Simulation summary

orthorhombic NiIrMnTa (Pmmm) was studied in DFT-PBEsol, where its bulk modulus K equals 235 GPa.